DFT results

r2SCAN predicts that Rb3EuF7 in No. 8 has a volume per atom of 21.0 A^3/atom.
r2SCAN predicts that Hf9W4Se in No. 194 has a volume per atom of 20.3 A^3/atom.